| Formula | Functional | Remark | Result |
|---|---|---|---|
| Ta2C(0001)/MnPS3(001) junction | r2SCAN+rVV10 | this method failed a lab check: work of separation | ideal work of separation 2.78 J/m² |
| Ru(0001) on SrMoO4(001) (scheelite structure) | r2SCAN+rVV10 | this method failed a lab check: a work of adhesion's change between two substrates | ideal work of separation 1.00 J/m²; adhesion work (no more than twice the surface energy of the metal) 1.00 J/m²; contact angle 134 ° |
| In(101)/Bi2Te3(0001) junction | r2SCAN+rVV10 | this method failed a lab check: work of separation | ideal work of separation 0.43 J/m² |
| Ti2AlC(0001)/BaMg2Bi2(0001) junction | r2SCAN+rVV10 | this method failed a lab check: work of separation | ideal work of separation 2.17 J/m² |